Computed values

## gaseous Ir(PMe3), name: (trimethylphosphine)iridium
ωB97X-D3(BJ) results
iridium–phosphorus distance: 2.115 angstrom

## reaction Ru(chd)(CO)3* + O* → Ru(chd)(CO)2* + CO2* on Ru(0001), chd: 1,3-cyclohexadiene
RPBE//rev-vdW-DF2 results
remark: this method puts whole depositions too far uphill
reaction energy with each species adsorbed separately: 0.73 eV